[HSE06] BaAl2Te4 (space group I422, tetragonal): computed E_gap = 2.11 eV
[PBE] RbLaMg2O4 (space group P4/mmm, tetragonal): computed E_gap = 0.92 eV